DFT results

| Crystal | Symmetry | Case | Theory | Remark | Result |
|---|---|---|---|---|---|
| cassiterite (SnO2) | - | substitutional N on the O site, charge +1, spin 1, about Cs symmetry | r2SCAN on HSE06 geometries | such values missed their lab check; this charge is never the stable one; not corrected for spin contamination | zero-field splitting D (spin-spin part only) 39159 MHz; size of the zero-field splitting E (spin-spin part only) 968 MHz |
| intermetallic NiAl | Pm-3m, No. 221 | free-standing (110) slab, 0.2 nm thick,, 1 atomic layer, 300 K, current along [001] | DFT (r2SCAN) | not checked against measurements | ballistic conductance per width 2.19 G₀/nm; ballistic conductance per cross-sectional area 0.838 ×10¹⁵ S/m²; ratio to the bulk's ballistic conductance per area 0.849; ratio to the bulk's conductivity (at the same constant relaxation time) 0.445 |
| amorphous phase of In-Ga-Zn-O with 2:3:1 cation stoichiometry | - | O atom (bonded to 1 In and 2 Ga; 2.77 Å from the defect) at interstitial H (charge -1; as H on metal; nearest metals Ga at 1.6 Å, In at 2.2 Å, Ga at 3.0 Å, Zn at 3.0 Å and Ga at 3.3 Å) | DFT (r2SCAN) | such values missed their lab check; a learned potential made the glass; usually not the lowest form at this charge; includes a lasting rearrangement of the glass | quadrupole coupling C_Q of ¹⁷O 4.77 MHz; field-gradient asymmetry η 0.35 |
| monoclinic HfO2 | P21/c | Co on Hf's site, net spin 4 μB at charge -1 and 3 μB at charge -2 | hybrid DFT (HSE06) | the host also self-traps holes; such energies were too low in their lab check | vertical emission energy if radiative (hole capture at charge -2) 1.23 eV; vertical photoionization energy (hole release from charge -1) 3.17 eV |
| wurtzite GaN | - | substitutional Br on the N site, charge +2 | DFT (r2SCAN) | - | on-site force constant of Br (in any direction) 11.5 eV/Å² |
| Cu | Fm-3m, No. 225 | interstitial Ar diffusion, at rest Ar takes a site of Cu and pushes that atom out, at the highest saddle for diffusion in three dimensions, Ar next to 7 Cu | DFT (r2SCAN) | rough, from a coarse k-mesh | relaxation volume 33.5 Å³ |
| an isolated pair of neutral C and Rh atoms | - | lowest electronic state found, spin-unrestricted | scalar-relativistic r2SCAN | - | net number of unpaired spins (1 Å apart) 1; net number of unpaired spins (1.1 Å apart) 1; net number of unpaired spins (1.2 Å apart) 1; net number of unpaired spins (1.3 Å apart) 1; net number of unpaired spins (1.4 Å apart) 1 |
| amorphous In-Ga mixed oxide with a molar In-to-Ga ratio of 2:1 | - | Ga atom (neighbours O at 1.90, 1.91, 1.97 and 2.02 Å; H at 1.72 Å; nearest metal Ga at 3.11 Å; 1.72 Å from the defect) at an O vacancy holding one H (charge +1; as H on metal; the missing O was bonded to 1 In and 2 Ga; nearest metals Ga at 2.1 Å, Ga at 2.5 Å, In at 3.1 Å, Ga at 3.2 Å and Ga at 3.6 Å) | DFT (r2SCAN) | such values missed their lab check; a learned potential made the glass | quadrupole coupling C_Q of ⁷¹Ga 13.4 MHz; field-gradient asymmetry η 0.15 |
| Pd_3 on fully CH3-terminated Si(111) (one CH3 on each top Si atom) | - | lowest form found, unreacted with the surface | r2SCAN+rVV10 | this method missed its lab check; may include a change of the surface itself; an atom lies within the surface; includes the cost of raising sunken adatoms to the surface; rests on an intact structure that is metastable against reacting with the surface | binding energy per atom against isolated adatoms (positive if bound) -1.56 eV |
| bare W(110) | - | reaction Mo(NtBu)2(NMe2)2 → Mo(NtBu)2(NMe2)* + NMe2* (Mo(NtBu)2(NMe2)2 = bis(tert-butylimido)bis(dimethylamido)molybdenum) at a full inhibitor layer of acetic acid (bound by AcOH → C2H3O2* + ½ H2; 7.4 per nm²), 1.48 nm² cell | rev-vdW-DF2//r2SCAN+rVV10 | not checked against measurements; from a constrained structure, not a true saddle; the inhibitors move aside, over an unknown barrier | transition-state energy (relative to the separated reactants) 7.02 eV; activation barrier (from the adsorbed state) 7.59 eV; shift of the transition-state energy by the inhibitor (inhibited less uninhibited surface, each at its best site) 11.77 eV |
| alpha-Al2O3 | - | substitutional N on the O site paired with substitutional Ge on the Al site, charge 0, C1 symmetry, local vibrational mode: the only one | RPBE at r2SCAN's lattice | its lab check passed, but had no case like this | harmonic wavenumber 934 cm-1 |
| one Pb atom on free-standing pristine monolayer 1T-PtSe2 | - | where it lands | r2SCAN+rVV10 | this method missed its lab check | distance from the sheet's mid-plane 3.33 Å |
| substitutional Hf on an In site near the amorphous HfO2/amorphous In2O3 interface | - | 3.0 Å into the amorphous In2O3 from interface 1 | TASK | one site in one model; shallow levels aren't counted; includes a wider rearrangement of the stack | stable charge with the Fermi level at the VBM of amorphous In2O3 3 e; stable charge with the Fermi level at the CBM of amorphous In2O3 1 e |
| oxidation of the Si-Si bond in the silicon cluster model SiH(SiH3)2-SiH3 by aqueous H2O2/HF | - | 3 further explicit waters, etchant at 1 mol/L, its parts already together, an alternative to the lowest path found, one-step oxidation | r2SCAN-D4/SMD//B3LYP-D4 | this method missed its lab check | Gibbs energy barrier at 25 °C (largest rise from the reactants or any minimum reached first) 85.0 kJ/mol |
| Ti-doped 2H-MoSe2 monolayer (free-standing) with Ti replacing Mo and a neighbouring adsorbed H atom | - | - | rev-vdW-DF2 | the same atoms are lower as another defect; not checked against measurements | binding energy (positive if they attract) (between neutral defects) 1.34 eV |
| dangling bond on a Si atom with two Si-Ge bonds and one Si-Si bond near the interface of a HfO2/SiO2 gate stack on Si0.75Ge0.25(001) pseudomorphically strained to Si | - | 0.6 Å into the Si0.75Ge0.25 from interface 4, the lower (001) face of Si0.75Ge0.25 against SiO2, total charge 0, reaction: Si-H + HF → Si-F + H2 | RPBE | one path at one site in one model; the products have a lower arrangement; not checked against measurements | energy of the final state relative to the neutral passivated site alone and HF in the gas 0.30 eV |
| a free-standing (110) film of 12 cation layers cut from anatase (I41/amd) TiO2 | - | with 1 H2O taken up on each face per 25 Å² cell | PBEsol on r2SCAN+rVV10 geometries | not checked against measurements; these methods wrongly put other TiO2 phases below rutile | energy relative to the bulk rutile (P42/mnm) phase and free H2O at 0 K 11.0 meV per cation; energy of the crystal that it was cut from relative to the bulk rutile (P42/mnm) phase -63.4 meV per cation |
| silicon-rich hydrogenated amorphous silicon nitride (SiN:H) with 13% H (modelled as Si52N56H16) | - | reaction Si-H + HF → Si-F + H2 of one molecule with one Si-H bond, at one 1.49 Å bond picked for a low transition state, with the attacked Si bonded to 1 H, 2 N and 1 Si, and the leaving H to 1 Si | PBE0-D3(BJ) on r2SCAN+rVV10 geometries | the glass is a bond-switching model | calculated gap of the cell at Γ (before the molecule comes) 4.08 eV; calculated gap of the cell at Γ (with the molecule beside it, before it reacts) 4.05 eV; calculated gap of the cell at Γ (at the transition state) 4.09 eV; calculated gap of the cell at Γ (in the product) 4.07 eV |
| HfI4 + HOSiH2OSiH2OH → Hf(OSiH2OSiH2OH)I3 + HI transition state (gas phase) | - | singlet path, step 2 of 2; path: proton relay through the neighboring OH; second reactant: a molecular model of a pair of neighbouring silanols; surface modeled: silica | ωB97X-D3(BJ) | - | magnitude of the imaginary frequency 423 cm-1; total Hirshfeld charge on the first reactant's atoms -0.04 e |
| Ir | Fm-3m, No. 225 | free-standing (110) slab, 0.41 nm thick,, 3 atomic layers, 300 K, current along [001] | DFT (r2SCAN) | not checked against measurements | ballistic conductance per width 7.26 G₀/nm; ballistic conductance per cross-sectional area 1.38 ×10¹⁵ S/m²; ratio to the bulk's ballistic conductance per area 0.681; ratio to the bulk's conductivity (at the same constant relaxation time) 0.369 |
| InGaZnO4 | P2/m | Re on Ga's site, with its cations ordered, net spin 2 μB at charge +2 and 3 μB at charge +1 | DFT (r2SCAN) | one charge would lose its carrier to a band; from an extrapolated curve; such values missed their lab check | relaxation energy (charge +1, from the geometry of charge +2) 1.16 eV; Huang Rhys factor (charge +1, from the geometry of charge +2) 43 |
| missing O atom near the interface of amorphous HfO2 with amorphous In3GaZn2O8 | - | 2.0 Å into the amorphous HfO2 from interface 1, total charge +1, reaction: H in the O vacancy → the vacancy + H on a nearby anion | r2SCAN + transition-state theory with a kT/h prefactor | one path at one site in one model; may include a change elsewhere in the stack; the products have a lower arrangement; not checked against measurements | log10 of the zero-point-corrected reverse rate per second (at 125 °C) 10.9; log10 of the zero-point-corrected reverse rate per second (at 400 °C) 11.9 |
| amorphous In-Zn oxide (In:Zn = 1:3) | - | Zn atom (neighbours O at 1.95, 1.97 and 2.03 Å; H at 1.64 Å; nearest metal Zn at 2.82 Å; 1.64 Å from the defect) at an O vacancy holding one H (charge -1; as H on metal; the missing O was bonded to 2 In and 2 Zn; nearest metals Zn at 1.8 Å, In at 2.0 Å, In at 2.3 Å, Zn at 2.4 Å and Zn at 3.3 Å) | DFT (r2SCAN) | not checked against measurements; a learned potential made the glass; it may ionize in a larger cell; metals trap two of the electrons, and in HSE06 such forms are almost never as stable as charge +1; without the cell's charged background, about 0.2 eV higher per unit of positive charge; with the core hole its sign may differ | initial-state Zn 1s binding-energy shift (relative to its element's mean in the defect-free film) 0.64 eV; initial-state Zn 1s binding-energy shift (relative to the same atom without the defect) 0.55 eV |
| gaseous Si2F6 | - | name: hexafluorodisilane | binary-encounter-Bethe (BEB) theory on Hartree-Fock orbitals with an ωB97M-V threshold | not checked against measurements | total electron-impact ionization cross section at 15 eV 0.123 Å²; total electron-impact ionization cross section at 20 eV 0.561 Å²; total electron-impact ionization cross section at 30 eV 3.36 Å²; total electron-impact ionization cross section at 50 eV 6.79 Å²; total electron-impact ionization cross section at 70 eV 8.37 Å²; total electron-impact ionization cross section at 100 eV 9.19 Å² |
| O adatom defect in free-standing monolayer SnO | - | - | r2SCAN+rVV10 | such values missed their lab check | transition level above valence band (+2/0) 0.17 eV; transition level below conduction band (+2/0) 3.25 eV; transition level relative to the vacuum level (+2/0) -5.69 eV; transition level above valence band (0/-2) 2.29 eV; transition level below conduction band (0/-2) 1.13 eV; transition level relative to the vacuum level (0/-2) -3.56 eV |
| amorphous Ga-Zn oxide (Ga:Zn = 1:1) | - | O atom (bonded to 2 Ga at 1.78 Å), defect-free, quenched sample 1 | LAK on r2SCAN geometries | such values missed their lab check; a learned potential made the glass | quadrupole coupling C_Q of ¹⁷O -4.66 MHz |
| AuAl | P21/m | antisite disorder, long-range order parameter 0.76, where 1 is ordered and 0 random | DFT (PBEsol) | the perfect host distorts too; a cell changed shape, which a film might not allow | typical distance from Al to the nearest Al 2.86 Å; typical distance from Al to the nearest Au 2.57 Å; typical distance from Au to the nearest Au 2.83 Å |
| adsorbate-free W(110) against non-crystalline Si3N4 with 4.3 NH2 and 4.3 NH per square nanometre | - | initial uptake of tetrakis(ethylmethylamido)hafnium after the inhibitor aniline (100 Pa; a full layer wherever it stays), precursor at 10 Pa | transition-state theory on rev-vdW-DF2//r2SCAN+rVV10 (no better than guessing on published processes) | this method missed its lab check on sticking probabilities; first steps on ideal surfaces, not a film's selectivity; one patch of a glass that a learned potential made; the slab has a lower form; this approach missed its lab check on selectivity; uptake on W(110) is rough | log10 of the uptake rate on W(110) over that on Si3N4 (150 °C) -2.2; log10 of the uptake rate on W(110) over that on Si3N4 (250 °C) -2.2; log10 of the uptake rate on W(110) over that on Si3N4 (350 °C) -2.2 |
| polar orthorhombic (Pca21) Hf0.5Zr0.5O2 with Ge on 6.25% of the cation sites | - | clamped to the polar phase's (111) plane at +1% biaxial strain, in its own lowest orientation, one quasi-random Hf15Zr15Ge2O64 cell | r2SCAN+rVV10 | - | effective coordination number of Ge 5.6; mean bond length of Ge 1.923 Å; effective coordination number of Hf 6.4; mean bond length of Hf 2.120 Å; effective coordination number of Zr 6.5; mean bond length of Zr 2.141 Å |
| gas-phase addition of BCl3 to MoO2Cl2 to form MoO(BCl2O)Cl3 | - | - | ωB97M-V//ωB97X-D3(BJ) | not checked against measurements; part of the path wasn't followed, so the barrier may be higher | transition-state enthalpy at 298 K (relative to the separated reactants, singlet path) 6.3 kJ/mol |
| elementary step *Al(CH3)3F + *RhF5 → *Al(CH3)2F + *Rh(CH3)F5 on the Rh(111) surface | - | - | harmonic transition-state theory on r2SCAN+rVV10//rev-vdW-DF2 | the same calculation in rev-vdW-DF2 missed its lab check on barriers; a bond is so stretched that an adsorbate may be little more than its pieces; a pose with a barely broken bond is lower; only an estimate, as no saddle converged; the slab's lower magnetic state isn't used; further bonds break past the saddle | log10 of the forward rate constant in s⁻¹ (200 °C, per site at unit coverages) 8.1; log10 of the forward rate constant in s⁻¹ (300 °C, per site at unit coverages) 8.8; log10 of the forward rate constant in s⁻¹ (400 °C, per site at unit coverages) 9.3 |
| rhodium cluster containing 6 atoms, supported on silver(111) | - | lowest form found, unreacted with the surface | DFT (PBEsol) | the same calculation in r2SCAN+rVV10 missed its lab check | binding energy per atom against isolated adatoms (positive if bound) 1.51 eV; energy to detach one atom as an isolated adatom 2.02 eV; energy per atom relative to the bulk metal 1.76 eV; binding energy per atom against free atoms (positive if bound) 4.91 eV; energy to split into adsorbed clusters of 4 and 2 atoms 2.38 eV; energy to split into adsorbed clusters of 3 and 3 atoms 2.42 eV |